Simulation summary

Q: What does PBEsol give for a single Cu adatom on Cu(110) under 1.5% of biaxial tension (remark: not checked against measurements)?
A: The hopping diffusion barrier E_hop along the lowest-barrier direction is 0.305 eV, the activation energy for adatom hopping in the second easiest direction is 1.326 eV and the activation barrier for atomic exchange between the adatom and the surface layer is 0.410 eV.